First-principles data

Task: estimate the WC result for a Na_Ca center in CaSrSi4 (P-3m1, #164) (1 in 4).
Answer: density of states within about 0.4 eV of the Fermi energy 0.204 states/eV per atom